DFT results

With PBE+D3, we obtain for a neutral N vacancy (site 6 of 8) in In5Al3N8 (Cm) (32-atom cell, from the pure elements) (remark: doubtful: it includes the strain energy of another functional's geometry) an E_form of 3.43 eV.

Calculations on a neutral Ni antisite on the Sn site (10-fold site) in Zr-Pt-Ni-Sn compound Zr2PtNiSn2 (R3m, #160) (24-atom supercell, referenced to the pure elements) with PBEsol yield an E_form of 3.54 eV.

With AM05, we obtain for a neutral missing S atom (site 2 of 3) in Zn5S3Se2 (Cm, #8) (30-atom supercell, referenced to the pure elements) (remark: doubtful: it includes the strain energy of another functional's geometry) an E_form of 3.52 eV.

Calculations on a neutral missing Mo atom in cubic perovskite BaMoO3 (35-atom supercell, referenced to the pure elements) with r2SCAN yield an E_form of 1.04 eV.

Calculations on neutral interstitial In in YInN2 (yttrium indium nitride) (P4/mmm, #123) (32-atom supercell, referenced to the pure elements) with PBEsol (remark: doubtful) yield an E_form of 6.09 eV.

Calculations on a neutral Mo vacancy (next to 4 Se and 2 Te) in WMoTeSe3 (Cm) (24-atom cell, from the pure elements) with rVV10 yield an E_form of 3.67 eV.

With PBEsol, we obtain for a neutral Te-on-Hg antisite (site 3 of 6) in Hg6STe5 (P3m1) (36-atom cell, from the pure elements) an E_form of 1.67 eV.

With vdW-DF-C09, we obtain for a neutral missing Cu atom in fluorite-type Al2Cu (24-atom supercell, Al-rich conditions) (remark: doubtful: it includes the strain energy of another functional's geometry) an E_form of 1.11 eV.

Calculations on a neutral missing Ta atom (12-fold site) in Ta3V3B4 (tantalum vanadium boride) (P2/m, #10) (30-atom supercell, referenced to the pure elements) with PET-OMAD-S (machine-learned potential) yield an E_form of 3.04 eV.

Calculations on a neutral Pb vacancy (site 2 of 2) in Pb2SnTiO6 (R3m) (30-atom cell, from the pure elements) with SevenNet-l3i5 (machine-learned potential) yield an E_form of 3.52 eV.

Calculations on a neutral missing Mo atom in Mo-Ir-Pt compound Mo6IrPt (Pm-3, #200) (32-atom supercell, referenced to the pure elements) with SevenNet-0 (machine-learned potential) yield an E_form of 1.98 eV.

Calculations on a neutral Sc-on-In antisite in YScInN3 (P3m1) (24-atom cell, from the pure elements) with LDA (remark: doubtful: it includes the strain energy of another functional's geometry) yield an E_form of -4.11 eV.

Calculations on a neutral lattice vacancy in trigonal selenium (P3_221, #154) (27-atom supercell, referenced to the pure elements) with PBEsol+D3 (remark: doubtful) yield an E_form of 1.37 eV.

Calculations on a neutral Se antisite on the S site in Zn3SSe2 (P3m1, #156) (24-atom supercell, referenced to the pure elements) with PET-OMat-S+D3(BJ) (machine-learned potential) yield an E_form of 0.38 eV.

With LDA, we obtain for a neutral Hf antisite on the Al site (site 2 of 4) in Al4HfZrC5 (aluminum hafnium zirconium carbide) (R3m, #160) (33-atom supercell, referenced to the pure elements) (remark: doubtful: it includes the strain energy of another functional's geometry) an E_form of -0.58 eV.

Calculations on a neutral missing In atom in InAlSn2O6 (indium aluminum tin oxide) (R3, #146) (40-atom supercell, referenced to the pure elements) with WC (remark: doubtful: it includes the strain energy of another functional's geometry) yield an E_form of 1.08 eV.

Calculations on neutral interstitial H in ScTaB4 (scandium tantalum boride) (Pmmm, #47) (24-atom supercell, referenced to the pure elements) with SCAN (remark: doubtful: it includes the strain energy of another functional's geometry) yield an E_form of 1.51 eV.

With PBEsol, we obtain for a neutral missing Te atom in Zn2SeTe (R3m, #160) (+0.5% biaxial strain in the (0001) plane (cubic {111}), 28-atom supercell, referenced to the pure elements) an E_form of 2.66 eV.

Calculations on a neutral missing Ti atom in TiSi3C4 (Pmm2, #25) (32-atom supercell, referenced to the pure elements) with PBE (remark: doubtful: it includes the strain energy of another functional's geometry) yield an E_form of 6.18 eV.

Calculations on a neutral Mo antisite on the Ta site in Ta-W-Mo compound TaWMo (I4mm, #107) (27-atom supercell, referenced to the pure elements) with PET-OMat-S (machine-learned potential) yield an E_form of 0.34 eV.

With PBEsol, we obtain for neutral interstitial Sb in hexagonal lithium antimonide (24-atom supercell, Sb-rich conditions) an E_form of 0.71 eV.

With PBE, we obtain for a neutral missing Si atom (4-fold site) in ZrCuSi2 (zirconium copper silicide) (P4/nmm, #129) (biaxial ε∥ = -1%, (001) plane in the ordered lattice's basis, cell size 32 atoms, μi at pure-element values) an E_form of 2.14 eV.

Calculations on a neutral He interstitial in Na2NBr (P-6m2) (32-atom cell, from the pure elements) with PBEsol yield an E_form of 0.31 eV.

With SevenNet-0 (machine-learned potential), we obtain for a neutral missing Ti atom in TiIrO4 (titanium iridium oxide) (Cmmm, #65) (24-atom supercell, referenced to the pure elements) an E_form of 9.13 eV.

With PBE, we obtain for a neutral missing Hf atom in HfTeS2 (P2_1/m, #11) (32-atom supercell, referenced to the pure elements) (remark: doubtful: it includes the strain energy of another functional's geometry) an E_form of 6.08 eV.

With r2SCAN, we obtain for a neutral missing Ga atom (next to 1 As and 3 P) in Ga6P3As2Sb (P3m1, #156) (36-atom supercell, referenced to the pure elements) (remark: doubtful: it includes the strain energy of another functional's geometry) an E_form of 3.92 eV.

With PBEsol, we obtain for a neutral Ga antisite on the As site (next to 3 Ga and 1 In) in InGaPAs (P3m1, #156) (32-atom supercell, referenced to the pure elements) (remark: doubtful: it includes the strain energy of another functional's geometry) an E_form of 1.68 eV.

Calculations on a neutral Mo vacancy (8-fold site) in NbWMo2 (Cmm2) (36-atom cell, from the pure elements) with PBE yield an E_form of 3.50 eV.

Calculations on a neutral O vacancy (site 4 of 4) in Mg5ZnO6 (P-6m2) (36-atom cell, from the pure elements) with SevenNet-0 (machine-learned potential) yield an E_form of 4.86 eV.

Calculations on a neutral missing Mg atom in SrMgSe2 (strontium magnesium selenide) (R-3m, #166) (-1.5% biaxial strain in the (0001) plane (cubic {111}), 28-atom supercell, referenced to the pure elements) with PET-OMat-S (machine-learned potential) yield an E_form of 4.55 eV.

Calculations on a neutral N antisite on the Al site in 2H-aluminum nitride (36-atom supercell, Al-rich conditions) with SCAN (remark: doubtful: it includes the strain energy of another functional's geometry) yield an E_form of 13.88 eV.

With r2SCAN+SOC, we obtain for a neutral missing S atom (site 2 of 3) in Hg5S3Te2 (Cm, #8) (30-atom supercell, referenced to the pure elements) (remark: doubtful: it includes the strain energy of another functional's geometry) an E_form of 1.19 eV.